crystal  space group  theory  remark  formation energy per atom [eV/atom]
Cs2BaCd2O4  C2/m  DFT-LDA  -  -1.82
YInO₃  P6₃cm  DFT-LDA  doubtful: it includes the strain energy of another functional's geometry  -2.96